Calculated properties

With HISS, we obtain for an O vacancy near the interface of HfSiO4 on Si(001) (5.6 Å into the amorphous HfSiO4 from interface 1, the upper (001) face of Si against HfSiO4, at a site bonded to 1 Hf + 1 Si) (remark: one site in one model; not converged with the cell's size; a lower structure may be missing; the same calculation in HSE06 missed its lab check) an Et − Ev (+2/0), Si of 0.01 eV.
With r2SCAN meta-GGA, we obtain for a Si dangling bond (backed by two N and one O) with Sb in place of the Si near the interface of Si4O5N2 on Si(001) (4.1 Å into the amorphous Si4O5N2 from interface 1) (remark: one site in one model; one charge is only metastable; includes a wider rearrangement of the stack; the same calculation in HSE06 missed its lab check) an Et − Ev (0/-1), Si of 1.07 eV.